Calculated properties

crystal & symmetry & method & result \\
\hline
CoNiSrF$_6$ & P$\bar{3}$1c & r²SCAN+U & Sr-site V$_{zz}$ -3.35 ×10²¹ V/m²; asymmetry parameter of the electric field gradient at Sr 0.00; magnitude of e²qQ/h at the Sr site 24.7 MHz; highest Sr NQR frequency 4.12 MHz; Ni-site V$_{zz}$ 0.186 ×10²¹ V/m²; asymmetry parameter of the electric field gradient at Ni 0.00 \\
Au$_6$ZrMg & C2/m & r2SCAN & Zr 4d partial density of states at the Fermi level per eV per Zr atom 0.94; Au 5d partial density of states at the Fermi level per eV per Au atom 0.073 \\
VTaTi$_2$C$_4$ & P2/m & r2SCAN & inverse volume compressibility 283 GPa \\
CuBi$_2$SbS$_5$ & Cmc2$_1$ & r2SCAN & electron effective mass along a 0.23 m₀; effective mass of electrons along the crystallographic c axis 0.49 m₀; effective electron mass in the b direction 5.1 m₀ \\
In$_2$PtCa$_8$ & C2/m & r2SCAN & elastic stiffness C46 5.9 GPa \\
Mn$_6$NbZr$_5$ & Immm & r2SCAN & Nb-site V$_{zz}$ -2.25 ×10²¹ V/m²; asymmetry parameter of the electric field gradient at Nb 0.35; magnitude of e²qQ/h at the Nb site 17.4 MHz; highest Nb NQR frequency 2.87 MHz \\
ScYS$_2$ & R$\bar{3}$m & r2SCAN & Y 4d PDOS per atom integrated over occupied states 2.2; Sc 3d PDOS per atom integrated over occupied states 2.0; occupied Sc 3d band centre relative to E$_F$ -3.48 eV; S 3p PDOS per atom integrated over occupied states 4.7; occupied S 3p band centre relative to E$_F$ -5.62 eV \\
InMn$_8$Zr$_3$ & P3m1 & r2SCAN & bulk modulus K 77 GPa \\
La$_2$P$_3$N$_7$ & C2/c & r2SCAN & N 2p PDOS per atom integrated over occupied states 4.2; VBM-referenced center of mass of the occupied N 2p partial DOS -3.05 eV \\
AlCu$_2$Pt$_5$ & Pbam & r2SCAN & absorption cross section per unit volume of a small sphere in water from 400 to 700 nm 16 μm²/μm³; absorption cross section per unit volume of a small sphere in water from 700 to 1350 nm 3.2 μm²/μm³ \\
GeSb4Te4 & P-3m1 & r²SCAN+rVV10 & CIE 1976 lightness 89; a* (CIELAB colour) 0.00; CIE 1976 b* coordinate -3; metric chroma C*$_{ab}$ 3 \\
Zn$_2$AgCa$_8$ & C2/m & r2SCAN & bulk modulus K 24 GPa \\
NbFrS$_3$ & Pnma & r²SCAN+rVV10 & mean net atomic charge of Fr from Bader analysis 0.85 e; mean net atomic charge of Nb from Bader analysis 1.97 e; mean net atomic charge of S from Bader analysis -0.94 e \\
Ti$_2$Mn$_2$BaO$_7$ & Imm2 & r²SCAN+U & elastic stiffness C44 41.4 GPa; elastic stiffness C55 47.9 GPa; elastic stiffness C66 68.9 GPa \\
La$_{10}$Sb$_3$Te$_3$ & P$\bar{6}$2m & r²SCAN+rVV10 & net magnetization 0.00 μ_B/atom \\
CoCuO$_3$ & R$\bar{3}$ & r²SCAN+U & E_above_hull 86 meV/atom; calculated density 6.29 g/cm³ \\